Simulation summary

crystal; case; theory; Bader charge of Mo (ground state) [e]; Bader charge of Mo (with the core hole, counting its charge) [e]
bare Mo(110); "surface Mo atom (bonded to 10 Mo, and to C and Co of the adsorbate; 0.1 Å above the adsorbate-free surface's top heavy atom; one of 2 alike) beside intact adsorbed CoCp(CO)2, coverage 0.89 per nm²"; r2SCAN on r2SCAN+rVV10 geometries; 0.24; -0.21